* InPO4 [#152]: GGA-PBEsol (remark: doubtful) directional harmonic mean hole mass ⟨1/m_h*⟩⁻¹ 3.712 m_0
* Zn2SnSiO6 [#146]: r²SCAN average electron effective mass 0.28 m_0